First-principles data

At the vdW-DF-cx level, the Pt_Sn⁰ defect in SnGaPt₄ [P4/mmm, No. 123] (calculated in a cell of 24 atoms) shows an average DOS within approximately ±0.4 eV of the Fermi level of 0.514 states/eV per atom.
According to MACE-MPA-0 (machine-learned potential), the V_Zn⁰ defect (next to 1 S and 3 Se) in Zn₂Cd₅S₆Se [R3m, No. 160] (supercell size: 42 atoms, reference: pure elements) has a formation energy E_f of 3.03 eV.
According to HSE12s, Mn2CoS6 [C2/m] has a net magnetic moment μ of 0.56 μ_B/atom.
At the r2SCAN meta-GGA level, the Hf_Sc⁰ defect in Hf₂ScYP₄ [P2/m, No. 10] (calculated in a cell of 32 atoms) shows an average DOS within approximately ±0.4 eV of the Fermi level of 0.336 states/eV per atom.
At the r2SCAN meta-GGA level, a neutral Nb vacancy (site 2 of 4) in Nb6WIr [Amm2] (32-atom cell, from the pure elements) shows a formation energy E_f of 2.44 eV.
According to r2SCAN meta-GGA, Ga₅Zn₂Ag₄ [C2/m, No. 12] has a formation energy from the elements of 0.05 eV per atom.
At the HSE06 hybrid DFT level, Lu substituting for Ba in NiAs-type BaO [P63/mmc] (12.5% Lu) (remark: doubtful: the k-mesh, or the interpolation on it, may be too coarse) shows a calculated largest gap near E_F of 3.700 eV, a total magnetic moment per cell of 0.250 Bohr magnetons and a maximum atom-resolved spin moment of 0.011 Bohr magnetons. In experiments on undoped BaO (Fm-3m), the band gap is 4.2 eV (single crystal).
At the r2SCAN meta-GGA level, Sc₆O₅ [C2/m, No. 12] shows an average DOS within approximately ±0.4 eV of the Fermi level of 0.482 states/eV per atom, a VRH shear modulus G of 83.40 GPa, a Young's modulus (Voigt–Reuss–Hill average) of 214.2 GPa, a Poisson's ratio from the Hill-averaged bulk and shear moduli of 0.284, a longitudinal sound velocity v_l (polycrystalline) of 7.960 km/s and an isotropic aggregate V_S of 4.370 km/s.
At the r2SCAN+SOC level, the Ta_Ti⁰ defect in Ti₂Ta₃C₅ [R-3m, No. 166] (supercell size: 40 atoms, reference: pure elements) (remark: doubtful: it includes the strain energy of another functional's geometry) shows a formation energy E_f of 0.44 eV.
According to r2SCAN meta-GGA, GeSiC₃ [Imm2, No. 44] has a cell length a of 2.804 Å, a lattice parameter b of 16.15 Å and a cell parameter along the c axis of 4.393 Å.
According to PBE0@PBE, ZrHf₄Se₁₀ [C2/m, No. 12] has a calculated direct band gap of 2.294 eV.
At the PET-OMAD-S (machine-learned potential) level, the (100) surface plane of MgCa₂Sr₂ [I4/mmm, No. 139] (8.3 Å thick film) shows a surface formation energy of 0.46 J/m^2.